DFT results

Formula	Space group	Case	Method	Result
Rb2SrThS4	P2/m, monoclinic	-	HSE06	calculated least direct gap 3.23 eV; calculated band gap with spin-orbit coupling 3.20 eV; calculated least direct gap with spin-orbit coupling 3.22 eV
RbAu3Ga2	Pnma, orthorhombic	-	r2SCAN	mean Bader charge (Rb) 0.78 e; mean Bader charge (Au) -0.65 e; mean Bader charge (Ga) 0.58 e
C8H13NO2	P2_1, monoclinic	-	r2SCAN with spin–orbit coupling	valence spin splitting 0.00 meV; conduction spin splitting 0.00 meV
C8H2Mn2O6	R-3, rhombohedral	-	r2SCAN+rVV10	electrons per atom (filled shells, O 2p) 4.8; band centre from the valence band top (filled shells, O 2p) -5.14 eV
CsBiSnBr6	P312, trigonal	-	r2SCAN	r2SCAN gap without the coupling 2.78 eV
TiTaNb14	Cmmm, orthorhombic	-	r2SCAN	plasma frequency 6.28 eV; rms Fermi velocity 4.36 ×10⁵ m/s; resistivity times mean free path 6.02 ×10⁻¹⁶ Ω m²; lowest plasma frequency 5.48 eV; highest plasma frequency 7.30 eV; resistivity times mean free path along best axis 4.47 ×10⁻¹⁶ Ω m²
Cs4U2V2O13	Pmmn, orthorhombic	-	r2SCAN	bulk modulus 34 GPa
TlCaSeBr	R3m	-	r2SCAN+rVV10	electron mass (in the ab plane) 1.1 m_e; electron mass (along c) 1.3 m_e
TaNbZn	Cmme, orthorhombic	-	r2SCAN	electrons per atom (filled shells, Ta 5d) 4.0; band centre from the Fermi level (filled shells, Ta 5d) -1.74 eV; electrons per atom (filled shells, Nb 4d) 4.5; band centre from the Fermi level (filled shells, Nb 4d) -1.83 eV; electrons per atom (filled shells, Zn 3d) 10; band centre from the Fermi level (filled shells, Zn 3d) -7.57 eV
Hf2V3Ga4	P2_1/c, monoclinic	-	r2SCAN	plasma frequency 1.70 eV; rms Fermi velocity 2.54 ×10⁵ m/s; resistivity times mean free path 46.4 ×10⁻¹⁶ Ω m²; lowest plasma frequency 1.42 eV; highest plasma frequency 1.94 eV; resistivity times mean free path along best axis 36.1 ×10⁻¹⁶ Ω m²
MnAu3Zn	P2_1/m, monoclinic	-	r2SCAN	net magnetic moment 0.0 μB per atom
La2Mg4RuAg	Amm2, orthorhombic	-	r2SCAN	elastic constant (C11) 64.1 GPa; elastic constant (C12) 46.7 GPa; elastic constant (C13) 28.0 GPa; elastic constant (C22) 74.0 GPa; elastic constant (C23) 29.3 GPa; elastic constant (C33) 79.8 GPa
Na4VO4(OH)	Pnma, orthorhombic	-	r2SCAN with spin–orbit coupling	valence spin splitting 0.00 meV; valence spin splitting coefficient α 0.00 eV Å; conduction spin splitting 0.00 meV; conduction spin splitting coefficient α 0.00 eV Å
Bi2Ta3S6	P6_3/mcm, hexagonal	-	r2SCAN	permittivity at 633 nm (ε1) 7.4; permittivity at 633 nm (ε2) 9.9
Sc4Cu2AgAl	R-3m	-	r2SCAN	field gradient Vzz (Cu) 0.43 ×10²¹ V/m²; field gradient's asymmetry (Cu) 0.00; quadrupole coupling size (Cu) 2.28 MHz; highest NQR line (Cu) 1.14 MHz; field gradient Vzz (Ag) -0.42 ×10²¹ V/m²; field gradient's asymmetry (Ag) 0.00
RhZn3Ga	P2_13, cubic	-	r2SCAN	plasma frequency 4.25 eV; rms Fermi velocity 6.90 ×10⁵ m/s; resistivity times mean free path 20.1 ×10⁻¹⁶ Ω m²
half-Heusler NbRuSb	F-43m, cubic	-	r2SCAN	gap slope with pressure -4.0 meV/GPa; calculated gap slope with log volume 0.72 eV; calculated least direct gap slope with log volume 0.30 eV; hydrostatic bulk modulus 182 GPa
C15H13NO7S	P-1	-	r2SCAN+rVV10	mean Bader basin volume (C) 9.7 Å³; mean Bader basin volume (H) 6.3 Å³; mean Bader basin volume (O) 16.1 Å³; mean Bader basin volume (N) 7.1 Å³; mean Bader basin volume (S) 5.8 Å³
NiAlCrO4	P41	-	r2SCAN+U	energy above hull 35 meV/atom; density 4.85 g/cm³
CsRb2YCl6	P2_1/c, monoclinic	-	r2SCAN+rVV10	mean Bader charge (Cs) 0.87 e; mean Bader charge (Rb) 0.87 e; mean Bader charge (Y) 2.19 e; mean Bader charge (Cl) -0.80 e
Rb3UCl6	P2_1/c, monoclinic	-	r2SCAN+U	sizes of spin moments (with spin-orbit coupling, U) 2.61 μB; net spin moment (with spin-orbit coupling) 2.90 μB per formula unit
CeBiNpN2	I4mm, tetragonal	-	r2SCAN	states at the Fermi level per eV per atom of its element (Ce 5d) 0.091; states at the Fermi level per eV per atom of its element (Ce 4f) 0.54; states at the Fermi level per eV per atom of its element (Bi 6s) 0.021; states at the Fermi level per eV per atom of its element (Bi 6p) 0.55; states at the Fermi level per eV per atom of its element (Np 6d) 0.061; states at the Fermi level per eV per atom of its element (Np 5f) 0.55
Ba2CrF6	P21/c	-	HSE06	sizes of the largest moments within atomic spheres (Cr) 3.08 μB
La5ON4	Immm, orthorhombic	-	r2SCAN	permittivity at 633 nm (ε1) 5.2; permittivity at 633 nm (ε2) 2.0
Sc6Zn5In	Immm, orthorhombic	-	r2SCAN	states at the Fermi level per eV per atom of its element (Sc 3d) 1.22; states at the Fermi level per eV per atom of its element (Zn 3d) 0.021; states at the Fermi level per eV per atom of its element (In 5s) 0.010; states at the Fermi level per eV per atom of its element (In 5p) 0.20
SrLa5	P4/mmm	-	r2SCAN	width of hyperbolic range 0.00 eV; mean interband ε2 from 800 to 2500 nm 47
Cu7Sn	Fm-3m, cubic	119Sn Mössbauer spectrum	r2SCAN	isomer shift against CaSnO3 or SnO2 (Sn) 1.44 mm/s; quadrupole splitting (Sn) 0.00 mm/s
RbVOF3	Pbam, orthorhombic	-	r2SCAN+U	electron mass (along c) 3.1 m_e
Pb9O4Br10	P4/n, tetragonal	-	HSE06	calculated band gap 3.6 eV
Sc2Rh5InSi2	P4/mbm, tetragonal	-	r2SCAN	mean Bader charge (Sc) 1.69 e; mean Bader charge (Rh) -1.06 e; mean Bader charge (In) 0.48 e; mean Bader charge (Si) 0.71 e
PbAl4O7	Pmn2_1, orthorhombic	-	r2SCAN	calculated least direct gap with spin-orbit coupling 4.38 eV
Co3Zn2Ge2	R-3m	-	r2SCAN	nearest neighbours (Co–Ge) 2.31 Å; nearest neighbours (Co–Zn) 2.50 Å